r2SCAN+rVV10 run on strontium bismuth bromide (Sr4BiBr5) [Immm] finished: enthalpy of formation = -2.07 eV/atom
r2SCAN+rVV10 run on GdLuS3 [Cmcm] finished: density = 6.47 g cm⁻³, energy relative to competing phases = -2 meV per atom, E_coh = 6.00 eV/atom
r2SCAN+rVV10 run on Cs2SrPb [Fm-3m] finished: mean atomic volume = 49.6 Å³ per atom
r²SCAN run on lanthanum cobalt boride (LaCo3B2) [P6/mmm], without spin polarization finished: density = 8.28 g cm⁻³, E_coh = 5.32 eV/atom, DOS(E_F) = 0.66 per eV per atom
GGA-PBE run on chromium sulfide (Cr2S3) [Pbcn] finished: mean atomic volume = 16.6 Å³ per atom
r²SCAN run on zinc titanium nitride (ZnTiN2) [I4_1/amd] finished: density = 5.96 g cm⁻³, energy relative to competing phases = 134 meV per atom, E_coh = 4.86 eV/atom
HSE06 run on magnesium zinc beryllium telluride (MgZn2BeTe4) [I-42m] finished: calculated direct band gap = 2.75 eV
RPBE run on As3CsF10 [Cm], compare: mixture finished: V_0 (RPBE) = 27.06 Å³ per atom, formation energy computed using the RPBE functional = -2.216 eV/atom
GGA-PBE run on MgO4S [P3_121] finished: density = 2.21 g cm⁻³, E_coh = 4.75 eV/atom; vs experiment: MgO4S (phase not stated): density = 2.96 g/cm³, cohesive energy = 4.668 eV per atom (from formation enthalpy)
r²SCAN run on lutetium hafnium oxide (Lu2HfO5) [C2/c] finished: mean atomic volume = 13.6 Å³ per atom
r²SCAN run on ScTi3B5O [Cmcm] finished: density = 4.55 g cm⁻³, energy relative to competing phases = 19 meV per atom, E_coh = 6.66 eV/atom, DOS(E_F) = 0.37 per eV per atom
HSE06 run on BBiO3 [P2_1/c] finished: calculated energy gap = 4.37 eV